Au2In (space group P63/mmc) by LDA -> density of states within about 0.2 eV of the Fermi energy 0.279 states/eV per atom
GeBiSbS$_4$, isolated sheet by rev-vdW-DF2 -> unit-cell edge length a 3.888 Å, average distance from each atom to its closest neighbor 2.678 Å, thickness d from the bottommost to the topmost atom 10.12 Å, d$_{min}$(S–first shell) 2.523 Å, largest S–ligand distance in the first coordination shell 3.145 Å
TeSe$_5$ (space group P1, no. 1), under uniaxial strain of -1% in the [001] direction by PBEsol -> lowest optical phonon frequency at Γ (imaginary shown as negative) 58.01 cm⁻¹
Ti$_4$C$_3$N (space group R$\bar{3}$m, no. 166), ε$_{biax}$ = +1.2% in the (0001) plane by PBEsol -> calculated energy band gap 0.0 eV
In$_4$SeS$_3$ (space group P$\bar{3}$m1, no. 164), P$\bar{3}$m1 site ordering, fraction of unlike pairs = 0% by PBE+D3(BJ) -> ΔH$_f$ -0.6 eV/atom
ScTaNO (space group P-6m2) by TPSS (remark: doubtful: it includes the strain energy of another functional's geometry) -> ΔH$_f$ -1.9 eV/atom
Cd2GeSiN4 (space group Pc) by SevenNet-0 (machine-learned potential) -> ΔH$_f$ -0.3 eV/atom
InAlO$_3$ (space group R32, no. 155), ε$_{biax}$ = -2.4% in the (10$\bar{1}$0) plane by PBE -> calculated energy band gap 2.4 eV